Calculated properties

rev-vdW-DF2 run on 1T-VTe2 (P-3m1), +1% uniaxial strain along [0001], other dimensions held finished: magnetic moment = 0.26 μ_B/atom
r2SCAN meta-GGA run on Co3FeV2 (C2, monoclinic) (remark: doubtful) finished: magnetic moment = 0.84 μ_B/atom
HSEsol run on Bi2MnO6 (P-31m, trigonal) (remark: not the ground state) finished: magnetic moment = 0.35 μ_B/atom
DFT (PBEsol) run on Mn2Co2Pd2GaAl (P-4m2) finished: magnetic moment = 1.24 μ_B/atom
DFT (PBEsol) run on Fe6GeO8 (Fm-3m, cubic), pressure: 6 GPa finished: magnetic moment = 0.80 μ_B/atom
DFT (PBEsol) run on cesium hexafluoroiridate(IV) (Cs2IrF6) (Fm-3m, cubic), +3% (111) biaxial strain, out-of-plane dimension fixed finished: magnetic moment = 0.11 μ_B/atom
HSE06 hybrid DFT run on B2Ir3Pu (P6/mmm, hexagonal), (0001) biaxial strain, ε = +2.4% finished: magnetic moment = 0.91 μ_B/atom
r2SCAN+rVV10 run on Ca2I6Mn (R-3, rhombohedral) finished: magnetic moment = 0.56 μ_B/atom
DFT (PBEsol) run on BiFe2AlO6 (P4/mmm) finished: magnetic moment = 0.53 μ_B/atom
DFT-LDA run on plutonium diselenide (PuSe2) (P4/nmm, tetragonal), +1.5% (001) biaxial strain, out-of-plane dimension fixed finished: magnetic moment = 1.64 μ_B/atom
DFT (PBEsol) run on CrMnCo4Al2 (R-3m) finished: magnetic moment = 0.88 μ_B/atom
LAK run on spinel nickel germanate finished: magnetic moment = 0.56 μ_B/atom
HSE06 hybrid DFT run on PdPt4Ni3 (I4/mmm), +1% biaxial strain in the (110) plane finished: magnetic moment = 0.62 μ_B/atom
vdW-DF2 run on TlCdCrF6 (P312) finished: magnetic moment = 0.33 μ_B/atom
DFT (PBEsol) run on AgINi2O6 (R3, rhombohedral), (0001) biaxial strain, ε = +1% (remark: not the ground state) finished: magnetic moment = 0.40 μ_B/atom
PBEsol+SOC run on Co2GeLaSb (P4/nmm, tetragonal), in the unit cell of LaAg2GeSb finished: magnetic moment = 0.30 μ_B/atom
r2SCAN-L run on Cu3O4Sr (Cmmm, orthorhombic) finished: magnetic moment = 0.12 μ_B/atom
r2SCAN meta-GGA run on Co3Nb (Fm-3m, cubic), in the unit cell of NbCu3 finished: magnetic moment = 1.20 μ_B/atom; vs expt.: unstrained Co3Nb (C15, Fd-3m): saturation moment per atom = 0.128 μB
r2SCAN meta-GGA run on FeInO4 (I41md, tetragonal), in the unit cell of FeAlO4 finished: magnetic moment = 0.00 μ_B/atom
HSE12s run on Bi2FeO6Ru (P4/mmm, tetragonal), pressure: 20 GPa (remark: doubtful: the run may have ended in a false, metastable or unconverged electronic or spin state) finished: magnetic moment = 0.52 μ_B/atom
r2SCAN-L run on Fe2Hf (Fd-3m, cubic), in the unit cell of HfMo2 finished: magnetic moment = 1.29 μ_B/atom; vs expt.: unstrained Fe2Hf (MgCu2 type, Fd-3m): saturation moment per atom = 0.973 μB
r2SCAN+D3(BJ)+SOC run on VWS3Se (P3m1) finished: magnetic moment = 0.16 μ_B/atom
SCAN+rVV10 run on SSe3V2 (Pmn21, orthorhombic) finished: magnetic moment = 0.36 μ_B/atom
DFT-LDA run on CrF6Ni (R-3, rhombohedral), (0001) biaxial strain, ε = -1% finished: magnetic moment = 0.00 μ_B/atom